Simulation summary

With EAM (force field), we obtain for Fe5PtCo (R3m) a bulk modulus of 137 GPa. With MS0, we obtain for HfO3 (Cmcm) (+1% biaxial strain in the (010) plane) (remark: doubtful) a hole mass (harmonic mean over directions) of 3.440 m_e. Calculations on Sc4P3S (Cmmm) (biaxial ε∥ = -1.6%, (100) plane) with DFT (LDA) yield a volume of 17.0 Å³ per atom. Calculations on ZnPd3 (Cmmm) (in the unit cell of Pd3Au) with CHGNet 0.3.0 (machine-learned potential) yield a shear modulus (Hill average) of 13.45 GPa, a Young's modulus (Hill average) of 38.74 GPa, a Poisson's ratio (Hill average) of 0.440, a longitudinal speed of sound in a polycrystal of 3.551 km/s, a transverse speed of sound in a polycrystal of 1.163 km/s and an elastic Debye temperature of 156.2 K. Calculations on Ce2GeCl2 (P-3m1) (at 4 GPa) with rev-vdW-DF2 yield a magnetic moment of 0.36 μB per atom. With PET-OMAD-S (machine-learned potential), we obtain for Ti5Si (R32) a volume of 15.7 Å³ per atom. With HSE06+BSE, we obtain for lanthanum yttriate (R-3) (remark: doubtful) a binding energy of the lowest direct exciton of 0.668 eV, an energy of the lowest bright exciton of 5.257 eV and a refractive index at 589 nm with excitons of 2.083. Calculations on GaAgSc (P-6m2) with OFR2 yield a reflectance at 589 nm of 51.99 %, a refractive index at 589 nm of 2.165, an extinction coefficient at 589 nm of 2.832, a refractive index at 193 nm of 1.200 and an extinction coefficient at 193 nm of 2.158. With LDA (VWN), we obtain for elemental silicon-III a theoretical band gap of 0.00 eV. Experiment gives it a band gap of 0.03 eV (BC8, direct). With MACE-MPA-0 (machine-learned potential), we obtain for Zn3NiBa2Si2 (P3m1) a volume of 23.3 Å³ per atom. Calculations on Co3Zn4 (R-3m) with r²SCAN+rVV10 yield a magnetic moment of 0.73 μB per atom. Calculations on ZnSn3S4 (Pm-3m) with PET-OMat-S (machine-learned potential) yield a shear modulus (Hill average) of 25.93 GPa, a Young's modulus (Hill average) of 67.38 GPa, an elastic constant C11 of 122.7 GPa, an elastic constant C12 of 22.63 GPa, an elastic constant C44 of 16.15 GPa and a Poisson's ratio (Hill average) of 0.299. With hybrid DFT (HSE06), we obtain for Y3Li2SrS6 (C2/m) an elastic Debye temperature of 377.0 K. Calculations on Sn4HfS8Se2 (C2/m) with GW (G₀W₀@r²SCAN) yield a theoretical band gap of 1.44 eV. Calculations on BaCa2CdSi2O8 (P-3m1) with DD-PBE0 yield a theoretical band gap of 6.75 eV. With PET-OMAD-S (machine-learned potential), we obtain for AuSi4Sb2 (C2/m) (-1% biaxial strain in the (001) plane) an energy relative to the unstrained cell of 1.889 meV/atom and a mean in-plane stress, positive in tension of -1.402 GPa. With hybrid DFT (HSE06), we obtain for PtCo2Fe5 (R3m) a density of states within about 0.2 eV of the Fermi level of 0.280 states/eV per atom, a spin polarisation near the Fermi level of -14.63 % and a largest spin moment on one atom of 3.359 μB. With DFT (LDA), we obtain for SnZn3Co4 (I4/mmm) a formation energy of -0.08 eV per atom. Calculations on Pt2Ta (Fd-3m) with DFT (PBEsol) (remark: without LO-TO splitting) yield a highest zone-center phonon of 313 cm⁻¹. Calculations on Li3ReO4 (Imm2) with DFT (PBEsol) yield a formation energy of -1.68 eV per atom. With DFT (r2SCAN), we obtain for ScTi2Cr3 (P4/mmm) (+3.6% biaxial strain in the (001) plane) (remark: doubtful) a magnetic moment of 0.15 μB per atom. With DFT (PBEsol), we obtain for Co4Ir2V3Ta (Amm2) a volume of 12.4 Å³ per atom. Calculations on cupric molybdate (Cmcm) ([100] axis strained uniaxially by +2.4%) with HSE03 yield a magnetic moment of 0.17 μB per atom. With DFT (r2SCAN), we obtain for AlPtMnTi (F-43m) a hole mass (harmonic mean over directions) of 0.468 m_e.